DFT results

DFT (r2SCAN) run on YAl2CNO (space group R-3m), on the lattice of ScAl2CNO finished: mean distance to the nearest neighbour = 1.942 Å, mean distance from the Y site to its 6 nearest neighbours = 2.313 Å
DFT (r2SCAN) run on ZnGa2SiN4 (space group I-42m), on the lattice of ZnGa2GeN4 finished: mean distance to the nearest neighbour = 1.864 Å, mean distance from the Si site to its 4 nearest neighbours = 1.776 Å
DFT (r2SCAN) run on RbMgP (space group P4/nmm), on the lattice of KMgP finished: mean distance to the nearest neighbour = 2.881 Å, mean distance from the Rb site to its 13 nearest neighbours = 3.567 Å
hybrid DFT (HSE06) run on MgLiCuSnS4 (space group I-4), +3% biaxial strain in the (001) plane, other dimensions held finished: mean distance to the nearest neighbour = 2.420 Å, shortest distance from Cu to its first shell of neighbours = 2.385 Å, longest distance from Cu to its first shell of neighbours = 2.385 Å
HSE06+D3 run on NbSe2Br2 (space group C2/m, #12), at the lattice parameters of NbSe2I2 finished: mean distance to the nearest neighbour = 2.555 Å, mean distance from the Br site to its 2 nearest neighbours = 2.840 Å
DFT (r2SCAN) run on Sn4Au2Pd (space group R-3m, #166), uniaxial ε_[0001] = +3%, ε⊥ = 0 finished: mean distance to the nearest neighbour = 2.794 Å, shortest distance from Pd to its first shell of neighbours = 2.809 Å, longest distance from Pd to its first shell of neighbours = 2.822 Å
DFT (r2SCAN) run on Sn2HfO6 (space group P-31m, #162), at the lattice parameters of HfPt2O6 finished: mean distance to the nearest neighbour = 2.037 Å, mean distance from the Sn site to its 6 nearest neighbours = 2.033 Å
DFT (PBEsol) run on PtIr (space group Pmma, #51), at the lattice parameters of CoPt finished: mean distance to the nearest neighbour = 2.615 Å, mean distance from the Ir site to its 12 nearest neighbours = 2.634 Å
DFT (r2SCAN) run on HgCa2O3 (space group R-3m, #166), at the lattice parameters of Cd2HgO3 finished: mean distance to the nearest neighbour = 2.139 Å, mean distance from the Ca site to its 6 nearest neighbours = 2.344 Å
DFT (PBEsol) run on Au5Ni (space group P4/mmm), on the lattice of Pt5Ni finished: mean distance to the nearest neighbour = 2.645 Å, mean distance from the Au site to its 12 nearest neighbours = 2.749 Å
DFT (r2SCAN) run on InPdPt (space group C2/m, #12), +5.4% [010]/[001] shear strain finished: mean distance to the nearest neighbour = 2.732 Å, shortest distance from Pd to its first shell of neighbours = 2.712 Å, longest distance from Pd to its first shell of neighbours = 3.116 Å
DFT (r2SCAN) run on TiNbGe (space group I4/mmm, #139), at the lattice parameters of HfTiGe finished: mean distance to the nearest neighbour = 2.724 Å, mean distance from the Nb site to its 5 nearest neighbours = 2.757 Å
DFT (r2SCAN) run on GaCuS2 (space group I-42d, #122), at the lattice parameters of CuInS2 finished: mean distance to the nearest neighbour = 2.389 Å, mean distance from the Ga site to its 4 nearest neighbours = 2.380 Å
DFT (r2SCAN) run on Pt2YCa (space group P4/mmm, #123), uniaxial ε_[001] = +1.5%, ε⊥ = 0 finished: mean distance to the nearest neighbour = 2.994 Å, shortest distance from Pt to its first shell of neighbours = 2.953 Å, longest distance from Pt to its first shell of neighbours = 3.816 Å
hybrid DFT (HSE06) run on InGaAsP (space group P-4m2), +1.5% uniaxial strain along [001], other dimensions held finished: mean distance to the nearest neighbour = 2.491 Å, shortest distance from P to its first shell of neighbours = 2.428 Å, longest distance from P to its first shell of neighbours = 2.560 Å
DFT (r2SCAN) run on Ge3Si2C (space group P3m1), +2.4% biaxial strain in the (11-20) plane, other dimensions held finished: mean distance to the nearest neighbour = 2.186 Å, shortest distance from Ge to its first shell of neighbours = 2.243 Å, longest distance from Ge to its first shell of neighbours = 2.492 Å
DFT (r2SCAN) run on B2 RuV, uniaxial ε_[111] = +4.5%, ε⊥ = 0 finished: mean distance to the nearest neighbour = 2.599 Å, shortest distance from Ru to its first shell of neighbours = 2.599 Å, longest distance from Ru to its first shell of neighbours = 2.703 Å
DFT (r2SCAN) run on InAl2N3 (space group P3m1), +2% uniaxial strain along [0001], other dimensions held finished: mean distance to the nearest neighbour = 1.937 Å, shortest distance from N to its first shell of neighbours = 1.875 Å, longest distance from N to its first shell of neighbours = 2.212 Å
DFT (r2SCAN) run on MgSiO3 (space group Ibam, #72), +2.25% [001]/[010] shear strain finished: mean distance to the nearest neighbour = 1.681 Å, shortest distance from Si to its first shell of neighbours = 1.614 Å, longest distance from Si to its first shell of neighbours = 1.635 Å
DFT (r2SCAN) run on Ti4Co3Cu (space group Pmmm), +4.5% shear strain between [100] and [010] (remark: doubtful) finished: mean distance to the nearest neighbour = 2.554 Å, shortest distance from Cu to its first shell of neighbours = 2.554 Å, longest distance from Cu to its first shell of neighbours = 2.665 Å
DFT (r2SCAN) run on RuMoTaW (space group P4mm, #99), at the lattice parameters of TiTaMoRu finished: mean distance to the nearest neighbour = 2.697 Å, mean distance from the W site to its 8 nearest neighbours = 2.724 Å
DFT (r2SCAN) run on AuRb3SeS (space group R3c, #161), at the lattice parameters of K3AuSeS finished: mean distance to the nearest neighbour = 2.792 Å, mean distance from the Rb site to its 6 nearest neighbours = 3.352 Å
DFT (r2SCAN) run on SnPd2Li (space group Fm-3m, #225), at the lattice parameters of ZrPd2Sn finished: mean distance to the nearest neighbour = 2.855 Å, mean distance from the Li site to its 8 nearest neighbours = 2.855 Å
DFT (PBEsol) run on AlZr6Ag (space group P4/mmm, #123), at the lattice parameters of MgZr6Al finished: mean distance to the nearest neighbour = 3.078 Å, mean distance from the Ag site to its 12 nearest neighbours = 3.106 Å